Simulation summary

| crystal | space group | system | method | remark | result |
|---|---|---|---|---|---|
| Rb2RhTe3O12 | R-3m | - | r2SCAN | - | nearest-neighbour Te–O distance 1.89 angstrom; nearest-neighbour Rh–O distance 1.97 angstrom; nearest-neighbour Rb–O distance 3.00 angstrom |
| In$_{9}$Co$_{2}$Ca | P6/mmm, #191 | - | r2SCAN | - | EFG V$_{zz}$ (Ca) -0.56 ×10²¹ V/m²; asymmetry parameter η of the Ca EFG tensor 0.00; modulus of the calcium nuclear quadrupole coupling e²Qq/h 0.552 MHz; highest Ca NQR frequency 0.118 MHz; EFG V$_{zz}$ (Co) -1.08 ×10²¹ V/m²; asymmetry parameter η of the Co EFG tensor 0.00 |
| CaBiBF$_{10}$ | P2$_{1}$/c, #14 | - | r²SCAN shifted to the HSE06 gap | - | photon energy hν at the 1 per micron onset of direct absorption 5.43 eV; theoretical energy difference ΔE (absorption onset minus band gap) 0.32 eV; photon energy hν at the 10 per micron onset of direct absorption 5.73 eV; direct absorption coefficient at 589 nm 0.00 per μm; ideal PCE at 0.5 μm absorber thickness (direct transitions only) 0.0 % |
| ZnLa$_{6}$Sb$_{15}$ | Imm2, #44 | 121Sb Mössbauer spectroscopy | r²SCAN+rVV10 | - | average Mössbauer isomer shift (IS) referenced to InSb -0.96 mm/s |
| Sr4Au2Bi5 | P2/m | - | r²SCAN+rVV10 | - | bare Drude plasma energy 4.48 eV; smallest principal value of unscreened ħω_p 2.77 eV; lowest plasmon frequency 2.88 eV; transparency bandwidth above the plasmon resonance 0.00 eV; plasmonic figure of merit −ε′/ε″ at 633 nm 0.43; solar absorptance α$_{s}$ (opaque) 35 % |
| GaIn$_{4}$Zn$_{3}$Sr$_{2}$ | P$\bar{4}$m2, #115 | - | r2SCAN | - | bare Drude plasma energy 5.17 eV; smallest principal value of unscreened ħω_p 4.00 eV; lowest plasmon frequency 11.35 eV; plasmonic figure of merit −ε′/ε″ at 633 nm 0.30; solar absorptance α$_{s}$ (opaque) 37 %; fraction of daylight transmitted by a 10-nm-thick film 22 % |
| In$_{2}$Ba$_{5}$As | I4/mcm, #140 | - | r2SCAN | metallic, and in good metals electrons carry most of the heat | Pugh's ductility index (B/G) 2.50; longitudinal speed of sound 2.59 km/s; transverse speed of sound 1.32 km/s; Debye sound velocity v$_{D}$ 1.48 km/s; T$_{Debye}$ 128 K; theoretical minimum κ$_{L}$ 0.24 W/m·K |
| Sn$_{2}$In$_{8}$Mg | C2/m, #12 | - | r2SCAN | - | In 5s PDOS at E$_{F}$ (states/eV/In atom) 0.090; In 5p PDOS at E$_{F}$ (states/eV/In atom) 0.29; Sn 5s PDOS at E$_{F}$ (states/eV/Sn atom) 0.070; Sn 5p PDOS at E$_{F}$ (states/eV/Sn atom) 0.35 |
| TlBa2BiO6 | C2/m | - | HSE06 | - | theoretical lowest direct bandgap 0.54 eV; theoretical fundamental gap including spin–orbit effects 0.52 eV; theoretical lowest direct energy gap with spin–orbit effects 0.52 eV |
| LaRuGa | Pnma | - | r2SCAN | - | L* 77; redness (a*) 1; CIE b* -1; chroma C* 1 |
| Sr2Ca2Co3FeO12 | Pm | - | r²SCAN+U | - | atomic volume 11 Å3/atom |
| Rh$_{3}$Sc$_{5}$ | P6$_{3}$/mcm, #193 | - | r2SCAN | - | L* 75; redness (a*) 5; CIE b* -2; chroma C* 5 |